Simulation summary

Task: estimate the PBEsol, from the optical spectrum result for TiIrSn4 (P4/nbm, no. 125) (wavelength: 633, thickness: 10).
Answer: plasma energy of the free electrons 2.85 eV

Q: What does DFT-HSE06 give for Zn2GeSe4 (I-4, no. 82)?
A: The calculated band gap is 2.05 eV.